Computed values

r²SCAN gives the MnIrSi (100) surface (Pnma) (outermost layer Mn, subsurface Ir) a local moment on the manganese atoms nearest the surface of 4.04 Bohr magnetons.
r²SCAN gives the Ba$_2$MnZn$_2$As$_2$O$_2$ (101) surface (I4/mmm) (outermost layer half a plane of MnO, subsurface As) a local moment on the manganese atoms nearest the surface of 4.02 Bohr magnetons.
r²SCAN predicts that hexagonal PrVGe₃ (0001) (P6₃/mmc) (a half-occupied layer of V termination above PrGe₃) (remark: 4f moments left out) has a local moment on the vanadium atoms nearest the surface of 1.88 Bohr magnetons.
r²SCAN gives the Zr$_2$Co$_3$Ir (10$\bar{1}$1) surface (R$\bar{3}$m) (outermost layer half a plane of Co, subsurface Zr) a local moment on the cobalt atoms nearest the surface of 1.90 Bohr magnetons.
r²SCAN+U predicts that the NiSO$_4$ (110) surface (Cmcm) (outermost layer half a plane of Ni, subsurface O) has a local moment on the nickel atoms nearest the surface of 1.65 Bohr magnetons.
r²SCAN+rVV10 predicts that the CsEuS$_2$ (10$\bar{1}$1) surface (R$\bar{3}$m) (outermost layer half a plane of Cs, subsurface S) has a local moment on the europium atoms nearest the surface of 6.33 Bohr magnetons.
r²SCAN+rVV10 gives the LiEuSb (100) surface (Pnma) (outermost layer half a plane of Eu, subsurface Li, Sb, Sb, Li, 2 Eu and Li) a local moment on the europium atoms nearest the surface of 6.94 Bohr magnetons.
r²SCAN gives the PrMn$_2$Si$_2$ (001) surface (I4/mmm) (outermost layer half a plane of Pr, subsurface Si) (remark: 4f moments left out) a local moment on the manganese atoms nearest the surface of 3.55 Bohr magnetons.
r²SCAN gives the CuHPO$_4$ (11$\bar{2}$0) surface (R$\bar{3}$) (outermost layer O, subsurface PO, O and H) a local moment on the copper atoms nearest the surface of 0.58 Bohr magnetons.
r²SCAN gives the (011) surface of NaCuZr2F11 (P-1) (ending in half a plane of F over 2 F) a local moment on the copper atoms nearest the surface of 0.79 Bohr magnetons.
r²SCAN+U gives the La$_2$MoO$_5$ (211) surface (I4/m) (outermost layer 4 O, subsurface MoO) a local moment on the molybdenum atoms nearest the surface of 0.39 Bohr magnetons.
r²SCAN gives the SrCu(OH)$_4$·H$_2$O (100) surface (P2/c) (outermost layer half a plane of O, subsurface H and H) a local moment on the copper atoms nearest the surface of 0.67 Bohr magnetons.
r²SCAN gives the (100) surface of A15 V3Pt (Pm-3n) (ending in half a plane of V over V2Pt) a local moment on the vanadium atoms nearest the surface of 0.00 Bohr magnetons.
r²SCAN+U predicts that the Ag$_3$FeV$_2$O$_8$ (11$\bar{4}$) surface (C2/c) (outermost layer O, subsurface O and O) has a local moment on the iron atoms nearest the surface of 3.90 Bohr magnetons.
r²SCAN+rVV10 gives the Cs$_2$Mn$_3$Te$_4$ (001) surface (Ibam) (outermost layer half a plane of Cs, subsurface 2 Te) a local moment on the manganese atoms nearest the surface of 4.27 Bohr magnetons.
r²SCAN+U predicts that the La$_2$TiVO$_6$ (10$\bar{1}$) surface (P2$_1$/c) (outermost layer O, subsurface O and O) has a local moment on the vanadium atoms nearest the surface of 2.01 Bohr magnetons.
r²SCAN+U predicts that the SrCaCrF$_7$ (100) surface (Pnma) (outermost layer F, subsurface CaF$_4$) has a local moment on the chromium atoms nearest the surface of 2.32 Bohr magnetons.
r²SCAN gives the Ba$_3$Y$_2$Cu$_2$PtO$_{10}$ (11$\bar{1}$) surface (C2/m) (outermost layer O, subsurface BaCu) a local moment on the copper atoms nearest the surface of 0.52 Bohr magnetons.
r²SCAN predicts that the Ca$_3$CrN$_3$ (010) surface (Cmcm) (outermost layer Ca, subsurface Ca$_2$N$_3$) (remark: The ionisation energy lies outside the usual range, so it may be wrong) has a local moment on the chromium atoms nearest the surface of 0.73 Bohr magnetons.
r²SCAN predicts that the Ca$_3$Cu$_2$O$_5$ (110) surface (Immm) (outermost layer half a plane of O, subsurface Ca$_3$Cu$_2$O$_3$) has a local moment on the copper atoms nearest the surface of 0.35 Bohr magnetons.
r²SCAN predicts that the (001) surface of YFe2B2 (I4/mmm) (ending in half a plane of Y over B) has a local moment on the iron atoms nearest the surface of 1.57 Bohr magnetons.
r²SCAN gives the (001) surface of DyCoSn (Pnma) (ending in Dy over Sn) (remark: 4f moments left out) a local moment on the cobalt atoms nearest the surface of 1.58 Bohr magnetons.
r²SCAN+U gives the (011) surface of BaY2NiO5 (Immm) (ending in half a plane of Ba over O) a local moment on the nickel atoms nearest the surface of 1.59 Bohr magnetons.
r²SCAN predicts that the Y$_2$Ti$_3$Si$_4$ (010) surface (P2$_1$/c) (outermost layer half a plane of Ti, subsurface Si) has a local moment on the titanium atoms nearest the surface of 1.14 Bohr magnetons.
r²SCAN predicts that the (001) surface of CaCoNiSi2 (I-4m2) (ending in half a plane of Ca over Si) has a local moment on the cobalt atoms nearest the surface of 0.96 Bohr magnetons.
r²SCAN predicts that orthorhombic Nd₂US₅ (110) (Pnma) (S termination above 2 S) (remark: 4f moments left out) has a local moment on the uranium atoms nearest the surface of 1.90 Bohr magnetons.
r²SCAN+U predicts that the (100) surface of SrMoSiO5 (C2/c) (ending in O over O and SrMoSiO) has a local moment on the molybdenum atoms nearest the surface of 1.07 Bohr magnetons.
r²SCAN predicts that the TiIr (100) surface (Pm$\bar{3}$m) (outermost layer half a plane of Ti, subsurface Ir) has a local moment on the iridium atoms nearest the surface of 0.02 Bohr magnetons.
r²SCAN+U predicts that the BaVSi$_2$O$_7$ (103) surface (I4/m) (outermost layer O, subsurface O, O and BaSiO) has a local moment on the vanadium atoms nearest the surface of 0.73 Bohr magnetons.
r²SCAN+rVV10 predicts that the Sr$_2$MnSb$_2$ (100) surface (Pnma) (outermost layer half a plane of Sb, subsurface 2 Sb and Mn) has a local moment on the manganese atoms nearest the surface of 3.90 Bohr magnetons.
r²SCAN+U gives the BaCrF$_4$ (101) surface (I4/mcm) (outermost layer half a plane of Cr, subsurface F) a local moment on the chromium atoms nearest the surface of 2.92 Bohr magnetons.
r²SCAN+U predicts that the BaV$_4$O$_9$ (101) surface (P2/c) (outermost layer half a plane of BaO$_5$, subsurface 2 O) has a local moment on the vanadium atoms nearest the surface of 0.65 Bohr magnetons.